## RhPdYMg (space group F-43m, cubic), with the lattice vectors of MgYPdAg
DFT-r2SCAN results
electronic density of states near the Fermi level (within about 0.2 eV): 0.470 states/eV per atom
average v<sub>F</sub>: 4.883 10⁵ m/s
intraband plasma frequency ω<sub>p</sub> (isotropic average): 4.438 eV
bulk resistivity × MFP, directional mean: 13.70 10⁻¹⁶ Ω m²

## rutile-type IrO<sub>2</sub>, -2% [110] uniaxial strain
SCAN results
electronic density of states near the Fermi level (within about 0.2 eV): 0.461 states/eV per atom

## Al<sub>2</sub>Ag<sub>4</sub>TiSc (space group P4/mmm, tetragonal)
r2SCAN+rVV10 results
electronic density of states near the Fermi level (within about 0.2 eV): 0.315 states/eV per atom

## Heusler SnRu<sub>2</sub>Zr, +1% equibiaxial strain in (001)
DFT (LDA) results
electronic density of states near the Fermi level (within about 0.2 eV): 0.118 states/eV per atom

## IrPd<sub>5</sub>Mo<sub>2</sub> (space group Amm2, orthorhombic), [100], [001] shear strain component = +1.12%
r2SCAN+SOC results
electronic density of states near the Fermi level (within about 0.2 eV): 0.725 states/eV per atom
E<sub>strain</sub>: 0.434 meV atom⁻¹
shear stress τ: 0.843 GPa

## Ge<sub>5</sub>S<sub>4</sub>Te (space group I-4m2, tetragonal)
DFT-r2SCAN results
electronic density of states near the Fermi level (within about 0.2 eV): 0.368 states/eV per atom

## Mn3Pd (space group Pm-3m)
optB86b-vdW results
electronic density of states near the Fermi level (within about 0.2 eV): 1.302 states/eV per atom
average v<sub>F</sub>: 3.213 10⁵ m/s
spin polarization near the Fermi level: 16.29 %
largest atomic spin magnetic moment: 0.478 μB

## CaF2-type NiSi<sub>2</sub>
optB88-vdW results
electronic density of states near the Fermi level (within about 0.2 eV): 0.306 states/eV per atom
average v<sub>F</sub>: 7.114 10⁵ m/s

## YMn2Pb2 (space group I4/mmm)
DFT-PBEsol results
remark: not the ground state
electronic density of states near the Fermi level (within about 0.2 eV): 0.792 states/eV per atom
spin polarization near the Fermi level: -7.77 %
G<sub>H</sub>: 22.28 GPa
isotropic Young's modulus in the Voigt–Reuss–Hill (VRH) scheme: 60.45 GPa
C11: 77.02 GPa
C12: 65.84 GPa

## RuTiWV (space group F-43m, cubic)
DFT (LDA) results
electronic density of states near the Fermi level (within about 0.2 eV): 0.529 states/eV per atom
average v<sub>F</sub>: 4.918 10⁵ m/s
G<sub>H</sub>: 94.69 GPa
isotropic Young's modulus in the Voigt–Reuss–Hill (VRH) scheme: 253.3 GPa
C11: 424.8 GPa
C12: 177.7 GPa

## Ni2AuCd (space group P4/mmm)
r2SCAN+SOC results
electronic density of states near the Fermi level (within about 0.2 eV): 0.941 states/eV per atom
average v<sub>F</sub>: 2.852 10⁵ m/s

## In<sub>3</sub>Y<sub>2</sub>La (space group P4/mmm, tetragonal)
DFT-HSE06 results
electronic density of states near the Fermi level (within about 0.2 eV): 0.416 states/eV per atom

## 1T-NbSe<sub>2</sub> (space group P-3m1, trigonal), -0.75% [1-100] uniaxial strain
DFT (LDA) results
electronic density of states near the Fermi level (within about 0.2 eV): 0.520 states/eV per atom
average v<sub>F</sub>: 5.413 10⁵ m/s
E<sub>strain</sub>: 0.557 meV atom⁻¹
uniaxial tensile stress (negative in compression): -1.098 GPa

## Sc3Pd2Ga3Si (space group P-62m)
DFT-PBEsol results
remark: doubtful
electronic density of states near the Fermi level (within about 0.2 eV): 0.380 states/eV per atom

## GaAuSSe (space group R3m, rhombohedral), with the lattice vectors of InGaSSe
rVV10 results
electronic density of states near the Fermi level (within about 0.2 eV): 0.673 states/eV per atom

## GaCu<sub>2</sub>CaSi (space group I4mm, tetragonal)
DFT (LDA) results
electronic density of states near the Fermi level (within about 0.2 eV): 0.407 states/eV per atom

## FeNiP (space group P-62m), +3.6% shear strain between [11-20] and [0001]
vdW-DF-C09 results
electronic density of states near the Fermi level (within about 0.2 eV): 0.716 states/eV per atom
spin polarization near the Fermi level: -64.68 %
largest atomic spin magnetic moment: 1.446 μB

## SnCuAu<sub>2</sub> (space group R3m, rhombohedral), -0.5% equibiaxial strain in (10-10)
DFT-r2SCAN results
electronic density of states near the Fermi level (within about 0.2 eV): 0.324 states/eV per atom
average v<sub>F</sub>: 10.34 10⁵ m/s
E<sub>strain</sub>: 0.356 meV atom⁻¹
⟨σ<sub>∥</sub>⟩ (tension positive): -0.406 GPa

## VZrSi (space group P4/nmm, tetragonal)
SCAN results
electronic density of states near the Fermi level (within about 0.2 eV): 0.466 states/eV per atom

## infinite-layer CuCaO<sub>2</sub>, -1.5% [110] uniaxial strain
DFT-HSE06 results
electronic density of states near the Fermi level (within about 0.2 eV): 0.138 states/eV per atom
E<sub>strain</sub>: 2.850 meV atom⁻¹
uniaxial tensile stress (negative in compression): -5.202 GPa

## YNiHgGe2 (space group I-4m2)
LDA (VWN) results
electronic density of states near the Fermi level (within about 0.2 eV): 0.265 states/eV per atom

## TiInSi (space group Cmcm)
DFT-PBEsol results
electronic density of states near the Fermi level (within about 0.2 eV): 0.490 states/eV per atom
G<sub>H</sub>: 54.03 GPa
isotropic Young's modulus in the Voigt–Reuss–Hill (VRH) scheme: 139.0 GPa
intraband plasma frequency ω<sub>p</sub> (isotropic average): 4.153 eV
bulk resistivity × MFP, directional mean: 16.08 10⁻¹⁶ Ω m²
isotropic Poisson ratio (VRH): 0.286

## TiTaC<sub>2</sub> (space group Pmmn, orthorhombic)
HSE12s+SOC results
electronic density of states near the Fermi level (within about 0.2 eV): 0.223 states/eV per atom

## Ru<sub>2</sub>WTa<sub>2</sub> (space group I4mm, tetragonal)
DFT-HSE06 results
electronic density of states near the Fermi level (within about 0.2 eV): 0.905 states/eV per atom

## Ga<sub>3</sub>W (space group Pmm2, orthorhombic)
DFT-r2SCAN results
electronic density of states near the Fermi level (within about 0.2 eV): 0.334 states/eV per atom
average v<sub>F</sub>: 5.655 10⁵ m/s
intraband plasma frequency ω<sub>p</sub> (isotropic average): 4.828 eV
bulk resistivity × MFP, directional mean: 14.68 10⁻¹⁶ Ω m²

## InAu<sub>5</sub> (space group P-62m, hexagonal)
DFT-HSE06 results
electronic density of states near the Fermi level (within about 0.2 eV): 0.256 states/eV per atom

## RuVW<sub>4</sub> (space group P4/mmm, tetragonal)
optPBE-vdW results
electronic density of states near the Fermi level (within about 0.2 eV): 0.945 states/eV per atom

## SnGe<sub>6</sub>C (space group R3m, rhombohedral)
DFT-r2SCAN results
electronic density of states near the Fermi level (within about 0.2 eV): 0.042 states/eV per atom

## Pd5SnSe2 (space group I4/mmm), +3% biaxial strain in the (001) plane
GAM results
electronic density of states near the Fermi level (within about 0.2 eV): 0.529 states/eV per atom

## InZrSc<sub>2</sub> (space group Pmm2, orthorhombic)
r2SCAN+SOC results
electronic density of states near the Fermi level (within about 0.2 eV): 0.744 states/eV per atom
average v<sub>F</sub>: 2.645 10⁵ m/s

## Nb<sub>3</sub>TaSe<sub>2</sub> (space group P4mm, tetragonal), +1.5% equibiaxial strain in (001)
HSE06+D3(BJ) results
electronic density of states near the Fermi level (within about 0.2 eV): 0.381 states/eV per atom
E<sub>strain</sub>: 9.391 meV atom⁻¹
⟨σ<sub>∥</sub>⟩ (tension positive): 5.852 GPa

## Al<sub>2</sub>Ga<sub>3</sub>N<sub>3</sub>Sb<sub>2</sub> (space group R3m, rhombohedral)
DFT-HSE06 results
remark: doubtful
electronic density of states near the Fermi level (within about 0.2 eV): 0.134 states/eV per atom